| Crystal | Space group | Method | Result |
|---|---|---|---|
| Ca2Y3NpN6 | C2/m | r2SCAN shifted to the HSE06 gap | long-wavelength limit of the optical refractive index n∞ 2.62; optical permittivity ε_opt 6.87; index of refraction n for 589 nm light 3.07; birefringence Δn at long wavelengths 0.060; birefringence Δn at 589 nm 0.332; direct optical absorption onset E_onset at 1 μm⁻¹ 2.09 eV |
| DyK3O6Y2 | C2/m, #12 | r2SCAN shifted to the HSE06 gap | long-wavelength limit of the optical refractive index n∞ 1.80; optical permittivity ε_opt 3.23; index of refraction n for 589 nm light 1.82; birefringence Δn at long wavelengths 0.068; birefringence Δn at 589 nm 0.073; constringence 43 |
| CuF4Li | P21/c, #14 | r2SCAN shifted to the HSE06 gap | long-wavelength limit of the optical refractive index n∞ 1.82; optical permittivity ε_opt 3.33; index of refraction n for 589 nm light 1.95; birefringence Δn at long wavelengths 0.239; birefringence Δn at 589 nm 0.353; constringence 7.2 |
| C16H10CoN12 | C2/m | r2SCAN+rVV10 shifted to the HSE06 gap | long-wavelength limit of the optical refractive index n∞ 1.71; optical permittivity ε_opt 2.94; index of refraction n for 589 nm light 1.74; birefringence Δn at long wavelengths 0.127; birefringence Δn at 589 nm 0.138; constringence 36 |
| CdCe6S14Si2 | P3, #143 | r2SCAN shifted to the HSE06 gap | long-wavelength limit of the optical refractive index n∞ 2.36; optical permittivity ε_opt 5.55; index of refraction n for 589 nm light 2.45; birefringence Δn at long wavelengths 0.014; birefringence Δn at 589 nm 0.025; direct optical absorption onset E_onset at 1 μm⁻¹ 2.76 eV |
| K2UW2O10 | Pnma | r2SCAN shifted to the HSE06 gap | long-wavelength limit of the optical refractive index n∞ 1.94; optical permittivity ε_opt 3.78; index of refraction n for 589 nm light 1.99; birefringence Δn at long wavelengths 0.017; birefringence Δn at 589 nm 0.034; constringence 27 |
| lithium tartrate (C4H4Li2O6) | C2221, #20 | r2SCAN+rVV10 shifted to the HSE06 gap | long-wavelength limit of the optical refractive index n∞ 1.56; optical permittivity ε_opt 2.44; index of refraction n for 589 nm light 1.58; birefringence Δn at long wavelengths 0.088; birefringence Δn at 589 nm 0.091; constringence 62 |
| NbO4Ta | C2/m, #12 | r2SCAN shifted to the HSE06 gap | long-wavelength limit of the optical refractive index n∞ 2.87; optical permittivity ε_opt 8.24; index of refraction n for 589 nm light 2.62; birefringence Δn at long wavelengths 0.465; birefringence Δn at 589 nm 1.519; direct optical absorption onset E_onset at 1 μm⁻¹ 1.15 eV |